First-principles data

O vacancy in the vicinity of the a-SiO2/a-Hf0.5Zr0.5O2 interface, 0.3 Å from interface 1 in a-Hf0.5Zr0.5O2, coordinated by 1 Si and 1 Zr by TASK (remark: one site in one model; a lower structure may be missing; the same calculation in HSE06 missed its lab check) => transition level above valence band of amorphous Hf0.5Zr0.5O2 (+2/0) 2.99 eV